DFT results

compound; symmetry; case; method; remark; result
amorphous 4:1:1 indium-gallium-zinc oxide; -; "O atom (bonded to 2 In, 1 Ga and 1 Zn; 3.37 Å from the defect) at interstitial H (charge -1; as a hydroxyl; nearest metals In at 2.4 Å, Zn at 2.6 Å, In at 2.8 Å, In at 2.8 Å and In at 3.1 Å)"; r2SCAN meta-GGA; "not checked against measurements; a learned potential made the glass; metals trap two of the electrons, and in HSE06 such forms are almost never as stable as charge +1; includes a lasting rearrangement of the glass; without the cell's charged background, about 0.2 eV higher per unit of positive charge; with the core hole its sign may differ"; "initial-state O 1s binding-energy shift (relative to its element's mean in the defect-free film) -0.05 eV; initial-state O 1s binding-energy shift (relative to the same atom without the defect) -0.03 eV"
bare Rh(111); -; "surface Rh atom (bonded to H and 9 Rh, and to C of the adsorbate; 0.1 Å above the adsorbate-free surface's top heavy atom) beside reacted ZnEt2 (split into C2H5Zn (on Rh) and C2H5 (on Rh)), coverage 1.01 per nm²"; PBEsol ΔSCF on r2SCAN+rVV10 geometries; "its lab check passed, but had no case like this; other products may be lower"; "core-level Rh 3d5/2 binding energy (from the Fermi level, calibrated to one measured line) 306.99 eV; core-level Rh 3d5/2 binding-energy shift (relative to the substrate's own line) -0.23 eV"
methyl-terminated OSG (SiCOH) with Me/Si ≈ 0.33 (Si₃₀C₁₀O₅₅H₃₀ cell); -; reaction Si-O + H2O → Si-OH + H-O of one molecule with one Si-O bond, attack at the Si of one SiO4 unit, 1.6 Å bond taken as typical, leaving O shared by 2 Si with a bridging angle of 145°; transition-state theory on r2SCAN+rVV10; "not checked against measurements; the glass is a bond-switching model; no tunnelling or back reaction"; "log10 of the prefactor in s⁻¹ (including the zero-point term, 25 °C) 12.8; log10 of the rate constant in s⁻¹ (once the molecule is beside the bond, 400 °C) 0.2; log10 of the rate per bond in s⁻¹ (in equilibrium with the gas at 1 bar, 400 °C) -4.3; log10 of the prefactor in s⁻¹ (including the zero-point term, 400 °C) 11.8; log10 of the rate constant in s⁻¹ (once the molecule is beside the bond, 900 °C) 4.8; log10 of the rate per bond in s⁻¹ (in equilibrium with the gas at 1 bar, 900 °C) -0.4"
hydrolytic cleavage of the germanium–oxygen bond of the GeO₂ model compound GeCl₃-OGeH₃ by H₃O⁺ in aqueous acid; -; explicit solvation by 3 further H2O, 1 mol dm⁻³ etchant, by an associative mechanism; ωB97M-V/C-PCM//B3LYP-D4; this method missed its lab check; "Gibbs energy barrier at 25 °C (largest rise from the reactants or any minimum reached first) 79.1 kJ/mol; log10 of the Eyring rate per bond in s⁻¹ (25 °C, 1 mol/L of etchant) -1.1"
L12 Al3Sc; Pm-3m; -; r2SCAN meta-GGA; not checked against measurements; "share of the Fermi surface area (open sheets) 65 %; share of the Fermi surface area (closed electron pockets) 35 %"
Sb on In's site beside a vacancy of Se in free-standing monolayer InSe; -; -; r2SCAN+rVV10+SOC; such values missed their lab check; "transition level above valence band (0/-1) 1.43 eV; transition level below conduction band (0/-1) 0.62 eV; transition level relative to the vacuum level (0/-1) -4.81 eV; transition level above valence band (-1/-2) 2.16 eV; transition level below conduction band (-1/-2) -0.12 eV; transition level relative to the vacuum level (-1/-2) -4.08 eV"
amorphous In-Ga-Zn oxide (In:Ga:Zn = 2:2:1); -; 98 O atoms, defect-free, quenched sample 4; LAK on r2SCAN geometries; "such values missed their lab check; a learned potential made the glass"; "mean size of the quadrupole coupling C_Q of ¹⁷O (over all) 3.77 MHz; mean size of the quadrupole coupling C_Q of ¹⁷O (over the 61 bonded to 3 metals) 4.44 MHz; mean size of the quadrupole coupling C_Q of ¹⁷O (over the 37 bonded to 4 metals) 2.67 MHz"
gaseous ZrF4(NCMe)⁺; -; doublet, rearranged, cation of: (acetonitrile)tetrafluorozirconium; ωB97X-D3(BJ); -; zero-point energy 1.536 eV
wurtzite AlN; P63mc; interstitial C, charge +3, spin 1/2, about C3v symmetry, nucleus: N with 4 Al at 1.85 to 1.92 Å, 4.54 Å from the atom with the most spin, mean of 3 alike; r2SCAN on HSE06 geometries; "this charge is never the stable one; a lower, rearranged state exists; in a test radical the isotropic part was over 25% off the all-electron value"; "isotropic ¹⁴N hyperfine coupling a 2.59 MHz; axial ¹⁴N hyperfine coupling b (A∥ = a + 2b) 0.48 MHz"
boron-doped wurtzite AlN (4.17% of cation sites); -; (0001)-oriented film at -2% biaxial strain, single Al₄₆B₂N₄₈ special quasirandom structure, monodomain; r2SCAN meta-GGA; not checked against measurements; "piezoelectric constant e33 1.05 C/m²; piezoelectric constant e31 -0.67 C/m²; piezoelectric constant e15 -0.41 C/m²; piezoelectric constant e31,f of a clamped film -0.93 C/m²"
ZrI4 adsorbed on Si-terminated ZrSi2(021) (axes c < a < b); -; -; detailed balance with unit sticking on rev-vdW-DF2; "this method missed its lab check on binding energies; some starts fell apart, so it may be short-lived"; "log10 of the desorption rate constant in s⁻¹ (200 °C) -6.0; log10 of the desorption rate constant in s⁻¹ (300 °C) -2.0; log10 of the desorption rate constant in s⁻¹ (400 °C) 0.9"
amorphous 1:1:2 indium-gallium-zinc oxide; -; "O atom (bonded to 1 In and 3 Zn; 3.15 Å from the defect) at an O vacancy holding one H (charge +1; as H on metal; the missing O was bonded to 1 In, 1 Ga and 2 Zn; nearest metals Zn at 2.0 Å, Zn at 2.0 Å, In at 2.2 Å, Ga at 2.5 Å and Zn at 3.4 Å)"; LAK on r2SCAN geometries; "such values missed their lab check; a learned potential made the glass"; quadrupole coupling C_Q of ¹⁷O 3.83 MHz
HfO₂:Gd (6.25 cat%) in the monoclinic P21/c phase with compensating V_O on 1.56% of sites; -; +2% biaxial strain relative to the polar phase's (111) plane, lowest-energy orientation for this phase, one Hf₃₀Gd₂O₆₃ SQS cell; r2SCAN+rVV10; not checked against measurements; "shortest edge of the pseudocubic cell 4.971 Å; middle edge of the pseudocubic cell 5.124 Å; longest edge of the pseudocubic cell 5.309 Å"
gaseous W(CO)3(PH3); -; name: tricarbonyl(phosphine)tungsten; ωB97M-V//ωB97X-D3(BJ); -; "change in the cation's energy on relaxing from the neutral's geometry -0.29 eV; change in the anion's energy on relaxing from the neutral's geometry -0.09 eV"
gas-phase reaction of Sc(SH) with a free electron to produce Sc and the SH⁻ anion; -; -; r2SCAN-D4//ωB97X-D3(BJ); "not checked against measurements; a ground state's spin is unsure"; thermochemical threshold energy at 0 K 1.40 eV
Al₄NiY; Cmcm; r2SCAN cell and atomic positions, with b > c > a; HSE06 + Boltzmann transport with a constant mean free path; not checked against measurements; "transverse orbital magnetoresistance Δρ/ρ (averaged over three axes, with field times mean free path at 100 T nm) 2.0 %; transverse orbital magnetoresistance Δρ/ρ (averaged over three axes, with field times mean free path at 1000 T nm) 48 %; longitudinal orbital magnetoresistance Δρ/ρ (averaged over three axes, with field times mean free path at 100 T nm) 1.2 %; longitudinal orbital magnetoresistance Δρ/ρ (averaged over three axes, with field times mean free path at 1000 T nm) 21 %"